Calculated properties

GGA-PBEsol predicts that a neutral vacancy on the Sb sublattice (site 4 of 6) in In7AsSb6 [R3m, rhombohedral] (42-atom supercell) has a DOS near E_F (about ±0.4 eV) of 0.188 states/eV per atom.
HSE06 gives a neutral Nb-on-Rh antisite in Nb3Rh [P4/mmm] (32-atom cell) a DOS near E_F (about ±0.4 eV) of 0.630 states/eV per atom.
GGA-PBEsol gives As incorporated on the Si sublattice (site 2 of 2) in YSi3 [I4/mmm, tetragonal] (1-in-24 replacement) a DOS near E_F (about ±0.4 eV) of 0.376 states/eV per atom.
HSE06 predicts that O incorporated on the N sublattice (site 1 of 3) in W5VN6 [P-6m2, hexagonal] (1-in-24 replacement) has a DOS near E_F (about ±0.4 eV) of 0.369 states/eV per atom.
GGA-PBEsol gives vanadium incorporated on the Mo sublattice in MoTa3AsP3 [Amm2, orthorhombic] (V doping level: 25%) a DOS near E_F (about ±0.4 eV) of 0.310 states/eV per atom.
GGA-PBEsol gives Si incorporated on the Al sublattice (next to 6 Ni and 2 Ru) in Al3Ni2Ru [P-3m1, trigonal] (1-in-18 replacement) a DOS near E_F (about ±0.4 eV) of 0.515 states/eV per atom.
MVS predicts that neutral interstitial C in RhBa2 [P-3m1, trigonal] (36-atom supercell) has a DOS near E_F (about ±0.4 eV) of 0.639 states/eV per atom.
HISS+SOC gives a neutral Al vacancy in Zr3NiAuCuAl3 [P3] (27-atom cell) a DOS near E_F (about ±0.4 eV) of 0.397 states/eV per atom.